DFT results

formula  space group  method  result
VP3O9  No. 9  HSE06  calculated band gap Eg 3.41 eV
Ca2Rh5InGa2 intermetallic  No. 127  r2SCAN  modulus of the indium nuclear quadrupole coupling e²Qq/h 73.7 MHz; position of the highest-frequency peak in the indium NQR spectrum 12.3 MHz; main component Vzz of the EFG tensor at Ga 2.24 ×10²¹ V/m²; (Vxx − Vyy)/Vzz at the Ga site 0.33; modulus of the gallium nuclear quadrupole coupling e²Qq/h 9.26 MHz; position of the highest-frequency peak in the gallium NQR spectrum 4.71 MHz
RbNaNiP2 (rubidium sodium nickel phosphide)  No. 63  r2SCAN  number of electrons in occupied 4p states per Rb atom 6.0; barycentre of the filled part of the Rb 4p band referenced to the valence band edge Ev -12.36 eV; number of electrons in occupied 3d states per Ni atom 8.9; barycentre of the filled part of the Ni 3d band referenced to the valence band edge Ev -1.76 eV; number of electrons in occupied 3p states per P atom 4.0; barycentre of the filled part of the P 3p band referenced to the valence band edge Ev -3.44 eV
RbK3O2  P-4m2  r2SCAN  ΔE(VB1–VB2) 0.00 eV
HfFeIn5 intermetallic  No. 123  r2SCAN  resistivity × MFP, worst axis 23.6 ×10⁻¹⁶ Ω m²
BaAg2F4 (barium silver fluoride)  No. 88  r2SCAN  bulk modulus 41 GPa
MgSc2MoO6 (magnesium scandium molybdenum oxide)  No. 1  r2SCAN+U  C45 1.4 GPa; C46 4.0 GPa; C56 2.9 GPa
Mg7Rh3 intermetallic  No. 12  r2SCAN  modulus of rigidity (G) 32.2 GPa; Young modulus 84.4 GPa; Poisson's coefficient ν 0.31; ρ 4.66 g/cm^3; bulk modulus −V(∂P/∂V) 74.0 GPa; elastic anisotropy index Aᵁ 1.7